Calculated properties

Formula; System; Theory; Remark; Result
Ir(111) with its terrace covered by 1.0 O per nm²; etch step *IrO2 + *O → IrO3(g) (the Ir is an adatom, and takes O from the terrace), 1.02 nm² cell; RPBE//r2SCAN+rVV10; not checked against measurements; surface reaction energy before product desorption 0.91 eV
detachment of CH2CHCHCH2 from surface-bound Rh(CH2CHCHCH2), with both CH2CHCHCH2 and Rh staying adsorbed, on Rh(211); -; r2SCAN+rVV10//rev-vdW-DF2; "this method puts whole depositions too far uphill; the slab's lower magnetic state isn't used"; reaction energy at infinite separation of the adsorbed species -0.17 eV